Simulation summary

formula & symmetry & functional & V/N [Å3/atom] \\
\hline
MgMnIn4Se8 & R3m, No. 160 & r2SCAN+rVV10 & 26 \\